formula	case	method	remark	initial-state O 1s core-level shift (CLS) from the mean O binding energy in the defect-free film [eV]	O 1s binding energy shift in the initial-state approximation, relative to the same atom without the defect [eV]
amorphous Ga-Zn mixed oxide with a molar Ga-to-Zn ratio of 1:2	O atom (bonded to 2 Ga and 1 Zn; 3.69 Å from the defect) at an O vacancy holding one H (charge -1; as H on metal; the missing O was bonded to 4 Zn; nearest metals Zn at 1.8 Å, Zn at 1.8 Å, Zn at 2.0 Å, Zn at 2.2 Å and Ga at 3.1 Å)	r²SCAN	not checked against measurements; a learned potential made the glass; it may ionize in a larger cell; metals trap two of the electrons, and in HSE06 such forms are almost never as stable as charge +1; without the cell's charged background, about 0.2 eV higher per unit of positive charge; with the core hole its sign may differ	-0.04	-0.10
a-InGaZnO (In:Ga:Zn = 2:3:1)	O atom (bonded to 2 In and 2 Ga; 3.32 Å from the defect) at interstitial H (charge +1; as a hydroxyl; nearest metals Ga at 2.6 Å, In at 2.7 Å, In at 2.7 Å, Zn at 3.2 Å and Ga at 3.2 Å)	r²SCAN	not checked against measurements; a learned potential made the glass; includes a lasting rearrangement of the glass; without the cell's charged background, about 0.2 eV higher per unit of positive charge; with the core hole its sign may differ	1.14	0.38